Simulation summary

Formula, Symmetry, System, Method, Remark, Formation energy [eV]
NbRh5Si, P4/mmm, "neutral Si-on-Rh antisite (11-fold site), 28-atom cell, from the pure elements", DFT-HSE06, doubtful: it includes the strain energy of another functional's geometry, -0.4